Calculated properties

With r²SCAN+rVV10, we obtain for ordered W₀.₇₅Mo₀.₂₅Se₀.₅S₁.₅ [P-6m2] an effective mass of holes in the a–b plane of 0.65 m_e and a hole effective mass along the c axis of 2.4 m_e.
Calculations on Ag(OH)F [P2₁2₁2₁] with r2SCAN meta-GGA yield a mh* along a of 1.6 m_e, a hole effective mass along b of 1.6 m_e and a hole effective mass along the c axis of 2.2 m_e.
Calculations on Rb₃TbY₂Te₆ [C2/m] with r²SCAN+rVV10 shifted to the HSE06 gap yield a long-wavelength limit of the optical refractive index n∞ of 2.45, an electronic dielectric constant of 6.02, a 589 nm refractive index of 2.73, a birefringence in the long-wavelength limit of 0.142, a birefringence Δn at 589 nm of 0.253 and a direct absorption onset at α = 1 μm⁻¹ of 2.93 eV.
With r²SCAN+rVV10, we obtain for KBa4As3O [I4/mcm] a dNN(As–As) of 2.52 Å, a shortest Ba–O bond length of 2.52 Å, a shortest Ba–As bond length of 3.35 Å and a shortest K–As bond length of 3.41 Å.
With r²SCAN+rVV10, we obtain for ordered Rb₀.₅Li₀.₅AlCl₄ [R-3] an effective mass of conduction electrons within the a–b plane of 0.43 m_e and an electron effective mass me* along the c direction of 0.47 m_e.
Calculations on Ce₃Sn₅ [Cmcm] with r2SCAN meta-GGA yield a N(EF) with SOC of 0.84 per eV per atom.
Calculations on EuNi₅As₃ [Cmcm] with r2SCAN meta-GGA yield an elastic shear modulus of 56.2 GPa, a modulus of elasticity of 148 GPa, a Poisson ratio of 0.32, a volumetric mass density of 8.44 g/cm3, a bulk modulus of 138 GPa and a universal elastic anisotropy index of 0.38.
Calculations on double perovskite Cs₂NaDyBr₆ with r²SCAN+rVV10 yield an effective mass of electrons of 1.50 m_e.